DFT results

r²SCAN run on ZrPt2Cu (Pmmn, orthorhombic) finished: 400–700 nm absorption cross section per volume of a sphere in water in the small-particle limit = 12 μm²/μm³, 700–1350 nm absorption cross section per volume of a sphere in water in the small-particle limit = 4.8 μm²/μm³
HSE06 run on CsPmMgTe3 (P2_1/m, monoclinic) (remark: 4f levels left out) finished: theoretical band gap = 2.3 eV
r²SCAN run on NiAu3 (P4/mmm, tetragonal) finished: free-carrier plasma frequency = 3.38 eV, Fermi-surface rms average of vF = 5.90 ×10⁵ m/s, product of electrical resistivity ρ and carrier mean free path λ = 29.1 ×10⁻¹⁶ Ω m², minimum plasma frequency = 3.03 eV, maximum Drude plasma frequency = 3.54 eV, resistivity × MFP along the best axis = 25.4 ×10⁻¹⁶ Ω m²
r²SCAN run on Na5Ce3S8 (R-3m, rhombohedral) finished: largest spin magnetic moment in an atom-centered sphere = 0.39 μB
r²SCAN run on Mg2PdAu (P4/mmm, tetragonal) finished: Pd NQCC (absolute value) = 26.8 MHz, Pd NQR frequency ν_NQR (highest line) = 8.04 MHz
r²SCAN run on Y3Pd4 (R-3) finished: C11 = 128 GPa, C12 = 86.7 GPa, C13 = 78.4 GPa, C33 = 156 GPa, C44 = 29.3 GPa, C14 = 1.9 GPa
r2SCAN+rVV10 run on KYCdCl6 (P-31c, trigonal) finished: average electron effective mass = 1.10 mₑ
r²SCAN run on YRu6P4 (P-6m2, hexagonal) finished: reflectivity (450 nm) = 51 %, reflectivity (550 nm) = 49 %, reflectivity (633 nm) = 51 %, reflectivity (650 nm) = 51 %